First-principles data

[HSE06 at r²SCAN's lattice] AlN, Ga–O defect pair (Ga_Al–O_N), charge -1, C1 but nearly Cs symmetry, atom: the defect's O, with 3 Al as neighbours: Einstein wavenumber ν̃_E in the stiffest direction with the remaining atoms held fixed = 660 cm-1
[RPBE at r²SCAN's lattice] HfO2 (Pca21), Si–vacancy defect pair (Si_Hf–V_O), charge +1, at a 4-fold site of O, C1 symmetry, atom: the defect's Si, with 6 O as neighbours: Einstein wavenumber ν̃_E in the stiffest direction with the remaining atoms held fixed = 498 cm-1
[r2SCAN] hexagonal La2O3, N–N defect pair (N_O–N_O), charge +3, at a 4-fold site of O, C2h symmetry, atom: the other of the defect's two N, with 1 N and 4 La as neighbours: Einstein wavenumber ν̃_E in the stiffest direction with the remaining atoms held fixed = 1337 cm-1, single-atom vibrational frequency along the axis of intermediate stiffness with all other atoms frozen = 391 cm-1, lowest principal Einstein frequency of the atom with the rest of the lattice held fixed = 206 cm-1
[r2SCAN] InP, N–O defect pair (N_P–O_P), charge +1, Cs symmetry, atom: the defect's N, with 4 In as neighbours (remark: the structure may be metastable in r2SCAN): Einstein wavenumber ν̃_E in the stiffest direction with the remaining atoms held fixed = 475 cm-1, single-atom vibrational frequency along the axis of intermediate stiffness with all other atoms frozen = 415 cm-1, lowest principal Einstein frequency of the atom with the rest of the lattice held fixed = 385 cm-1
[r2SCAN] 4H-SiC (P63mc), C on Si's site next to P on Si's site, 4H polytype, charge -1, C1 symmetry, atom: the defect's P, with 4 C as neighbours (remark: further local modes may be missing): Einstein wavenumber ν̃_E in the stiffest direction with the remaining atoms held fixed = 580 cm-1, single-atom vibrational frequency along the axis of intermediate stiffness with all other atoms frozen = 506 cm-1, lowest principal Einstein frequency of the atom with the rest of the lattice held fixed = 493 cm-1
[RPBE at r²SCAN's lattice] theta-Al2O3 (C2/m), Si at the Al position, charge +1, Cs symmetry, atom: the defect's Si, with 4 O as neighbours: Einstein wavenumber ν̃_E in the stiffest direction with the remaining atoms held fixed = 667 cm-1
[r2SCAN] rutile SnO2, N–Ta defect pair (N_O–Ta_Sn), charge 0, Cs symmetry, atom: the defect's N, with 1 Ta and 2 Sn as neighbours: Einstein wavenumber ν̃_E in the stiffest direction with the remaining atoms held fixed = 850 cm-1, single-atom vibrational frequency along the axis of intermediate stiffness with all other atoms frozen = 605 cm-1, lowest principal Einstein frequency of the atom with the rest of the lattice held fixed = 352 cm-1
[r2SCAN] MgO, B at the Mg position, charge -1, C4v symmetry, atom: the defect's B, with 1 O as neighbours: Einstein wavenumber ν̃_E in the stiffest direction with the remaining atoms held fixed = 800 cm-1, single-atom vibrational frequency along the axis of intermediate stiffness with all other atoms frozen = 455 cm-1, lowest principal Einstein frequency of the atom with the rest of the lattice held fixed = 449 cm-1